{"formula": "tetragonal CuTa5W4(110) slab", "sg": "P4/mmm", "case": "thickness t = 9.1 Å", "xc": "DFT (PBEsol)", "work function [eV]": 4.84}
{"formula": "orthorhombic Al8Ir2Rh(001) slab", "sg": "Immm", "case": "thickness t = 5.7 Å", "xc": "HSE12s", "work function [eV]": 4.72}
{"formula": "hexagonal Cu2Sn3(0001) slab", "sg": "P63/mmc", "case": "thickness t = 12.6 Å", "xc": "r²SCAN+rVV10", "work function [eV]": 4.36}
{"formula": "CaMgSc2Zn4", "sg": "R-3m", "case": "(10-10) surface, 4.1 Å film", "xc": "HSE06 hybrid DFT", "work function [eV]": 3.20}
{"formula": "monoclinic Ag2Al(001) slab", "sg": "C2/c", "case": "thickness t = 11.5 Å", "xc": "HSE06 hybrid DFT", "work function [eV]": 4.63}
{"formula": "cubic HfIrMnRh(110) slab", "sg": "F-43m", "case": "thickness t = 8.9 Å", "xc": "r2SCAN meta-GGA", "work function [eV]": 4.41}
{"formula": "Co2SnZr2", "case": "(100) surface slab, thickness t ≈ 11 Å (ordered-cell indices), Ir substitution at the outermost Co sites", "xc": "r2SCAN meta-GGA", "work function [eV]": 3.53}
{"formula": "monoclinic Co2NbTa(010) slab", "sg": "P21/m", "case": "thickness t = 5.9 Å", "xc": "vdW-DF2", "work function [eV]": 4.12}
{"formula": "monoclinic Ca8Mg2Rh(001) slab", "sg": "C2/m", "case": "thickness t = 13.4 Å", "xc": "HSE06 hybrid DFT", "work function [eV]": 2.89}
{"formula": "ZnHfN2", "sg": "R-3m", "case": "(10-10) surface, 9.5 Å film", "xc": "r2SCAN meta-GGA", "work function [eV]": 4.58}
{"formula": "tetragonal Al2NbRhRu2(110) slab", "sg": "P4mm", "case": "thickness t = 4.3 Å", "xc": "DFT (PBEsol)", "work function [eV]": 4.67}
{"formula": "tetragonal Cu4Ge4Ta5(101) slab", "sg": "I4/m", "case": "thickness t = 10.3 Å", "xc": "r2SCAN meta-GGA", "work function [eV]": 4.26}
{"formula": "BaRh2Zn", "sg": "R-3m", "case": "(11-20) surface, 8.8 Å film", "xc": "r2SCAN meta-GGA", "work function [eV]": 3.27}
{"formula": "tetragonal Ge6MgRh4(001) slab", "sg": "I-42m", "case": "thickness t = 4.5 Å", "xc": "r2SCAN meta-GGA", "work function [eV]": 5.00}
{"formula": "cubic HfPdRhSn(110) slab", "sg": "F-43m", "case": "thickness t = 9.2 Å", "xc": "r²SCAN+SOC", "work function [eV]": 4.22}
{"formula": "rhombohedral InNiO3(11-20) slab", "sg": "R3c", "case": "thickness t = 10.4 Å", "xc": "r²SCAN+rVV10", "work function [eV]": 6.21}
{"formula": "Pt2Sn5", "case": "(10-11) film, about 8 Å thick, with Pb for the outermost Sn", "xc": "HSE06 hybrid DFT", "work function [eV]": 3.98}
{"formula": "Zr2Si", "sg": "I4/mmm", "case": "(100) surface, 9.7 Å film", "xc": "DFT-LDA", "work function [eV]": 3.37}
{"formula": "NbRh", "sg": "Pmma", "case": "(100) surface, 20.4 Å film", "xc": "DFT-LDA", "work function [eV]": 4.53}
{"formula": "cubic OSn2Ti6(111) slab", "sg": "Fm-3m", "case": "thickness t = 19.1 Å", "xc": "DFT (PBEsol)", "work function [eV]": 4.34}
{"formula": "tetragonal Co2NbSc(110) slab", "sg": "P4/mmm", "case": "thickness t = 8.6 Å", "xc": "DFT-LDA", "work function [eV]": 3.64}
{"formula": "monoclinic Nb2PdS2Se4", "sg": "C2/m", "case": "free-standing 2D crystal, number of layers: 1", "xc": "optB88-vdW", "work function [eV]": 5.53}
{"formula": "TiNb2Ru3", "sg": "P4/mmm", "case": "(110) surface, 4.3 Å film", "xc": "DFT (PBEsol)", "work function [eV]": 4.44}
{"formula": "rhombohedral Al3PtRu4Ti2(11-20) slab", "sg": "R3m", "case": "thickness t = 6.4 Å", "xc": "HSE12", "work function [eV]": 4.56}
{"formula": "rhombohedral Ag2LaZn(11-20) slab", "sg": "R-3m", "case": "thickness t = 11.4 Å", "xc": "EV93", "work function [eV]": 3.07}
{"formula": "C6Hf5Sc", "case": "(010) surface slab, ~10 Å thick ({110} of the parent cubic lattice), outermost Hf replaced by Ta", "xc": "r2SCAN meta-GGA", "work function [eV]": 4.47}
{"formula": "tetragonal Sn3Y5(101) slab", "sg": "I4/mcm", "case": "thickness t = 8.1 Å", "xc": "DFT-LDA", "work function [eV]": 3.59}
{"formula": "orthorhombic AuCs2O4Pd(010) slab", "sg": "Amm2", "case": "thickness t = 5.2 Å", "xc": "r²SCAN+D3(BJ)", "work function [eV]": 3.02}
{"formula": "hexagonal Al2PZr6(10-10) slab", "sg": "P-62m", "case": "thickness t = 13.0 Å", "xc": "DFT-LDA", "work function [eV]": 3.95}
{"formula": "orthorhombic AsBiSr(001) slab", "sg": "Cmcm", "case": "thickness t = 6.5 Å", "xc": "HSE06 hybrid DFT", "work function [eV]": 3.79}
{"formula": "orthorhombic Pt6Zn5Zr(010) slab", "sg": "Cmmm", "case": "thickness t = 18.0 Å", "xc": "vdW-DF2", "work function [eV]": 5.11}
{"formula": "GeLaTa", "case": "(100) surface slab, thickness ≈ 8 Å, indices referred to the ordered cell", "xc": "TM", "work function [eV]": 3.35}